Calculated properties

At the r2SCAN+rVV10 level, C₂₀H₂₈NiS₆ [P1̄] shows a volume of 10 Å³/atom. At the DFT-r2SCAN level, Y₂Mg₃Cu₂ [C2/m] shows a volume of 22 Å³/atom. According to DFT-r2SCAN, ZrTaMo [Imma] has a volume of 19 Å³/atom. According to DFT-r2SCAN, LaPdPtAl [R3m] has a volume of 21 Å³/atom. According to r2SCAN+rVV10, LiCaBrCl₂ [P2₁/m] has a volume of 26 Å³/atom. According to DFT-r2SCAN, Y₃AuS₆ [P1̄] has a volume of 23 Å³/atom. At the r2SCAN+rVV10 level, KLi₂PSe₄ [I4̄2m] shows a volume of 24 Å³/atom. At the DFT-r2SCAN level, LaTiVO6 [P3] shows a volume of 13 Å³/atom.